DFT results

## Ir3ZnGa2 intermetallic in P4/mmm
vdW-DF results
DOS within ~0.2 eV of E_F: 0.188 states/eV per atom